Computed values

LT-TiPtGe, +0.75% uniaxial strain along [110] by r2SCAN → D_calc 9.937 g/cc, average nearest-neighbor distance 2.574 Å, shortest Ge–neighbor distance in the first coordination shell 2.574 Å, distance from Ge to its farthest first-shell neighbor 2.581 Å, mean transverse normal strain -0.231 %
LiBaIrH6 (space group F-43m) by DD-RSH-CAM → calculated bandgap energy 5.96 eV
In2Ga3AlSb6 (space group Pmm2) by r2SCAN → calculated minimum direct band gap 0.282 eV
K2GeAs2 (space group Ibam) by PBEsol → E_form -0.38 eV atom⁻¹
MnFe2ZnN (space group P4/mmm), -1% biaxial strain in the (110) plane by LDA → density of states N(E) averaged over approximately EF ± 0.2 eV 0.991 states/eV per atom, spin polarisation in the vicinity of the Fermi level -11.40 %, largest atomic spin magnetic moment 2.201 μ_B
AuZn2AlTe4 (space group I-42m) by optPBE-vdW → lowest zone-center optical phonon frequency (negative if imaginary) 27.13 cm⁻¹
In3Al2P2Sb3 (space group R3m) by HISS → calculated minimum direct band gap 0.401 eV
CaBr2 (space group Fm-3m) by PBEsol → calculated minimum direct band gap 3.691 eV